DFT results

## clean amorphous InGaZnO4, surface Zn atom (bonded to 3 O, and to Cl of the adsorbate; 1.7 Å below the adsorbate-free surface's top heavy atom) beside reacted SiHCl3 (split into Cl2HSi (on O and Zn) and Cl (on Ga)), adsorption density 0.86 nm⁻²
r²SCAN on r²SCAN+rVV10 geometries results
remark: one small patch, and a learned potential made the glass; other products may be lower
net Bader charge of the zinc atom in the ground state: 1.28 e
Bader charge of Zn with the core hole (hole charge included): 1.87 e

## one Zn atom on substrate-free monolayer 1H-TaS2 with an isolated O_S point defect in the top S sublayer, deposited from above, final relaxed position
rev-vdW-DF2 results
Bader charge of Zn: 0.88 e
m_Hirshfeld(Zn): 0.00 μ_B
total magnetic moment: 0 μ_B
minimum Zn–O separation: 2.01 Å
minimum Zn–S separation: 2.36 Å
minimum Zn–Ta separation: 3.15 Å

## zincite (zinc(II) oxide), In–vacancy complex (InZn–VO), charge +1, atom: Zn with 3 O at 1.94 to 1.96 Å, 2.0 Å from the defect
DFT-r2SCAN results
remark: the vacancy's electrons may be shared out unevenly
net Bader charge on Zn in the ground state: 1.08 e
defect-induced change in the Bader charge on zinc: -0.19 e

## tantalum disilicide in P6_222, No. 180, Zn-on-Ta substitution (ZnTa)
DFT-r2SCAN results
Bader charge on Zn: 0.47 e
magnetic moment on the Zn atom: 0.0 μ_B
trace of the relaxation volume tensor: 0.7 Å^3
nearest Zn–Si separation: 2.58 Å
nearest Zn–Ta separation: 3.21 Å

## gallium antimonide in F-43m, No. 216, Zn on Ga's site at the antiphase boundary on (110), charge state -1
r²SCAN (VASP) results
Q_Bader(Zn), site nearest the fault plane: 0.2 e
distance from Zn on the site closest to the fault plane to its nearest Ga neighbor: 2.380 Å
Zn off-site displacement (site nearest the fault plane): 0.07 Å
QTAIM charge of Zn at a site remote from the fault: 0.3 e
distance from Zn to its nearest Sb neighbor in the bulk-like region far from the fault: 2.616 Å
Zn off-site displacement (far from the fault plane): 0.01 Å